HSE06 hybrid DFT run on Na5WO4N (Cmc21) finished: calculated band-gap energy = 4.7 eV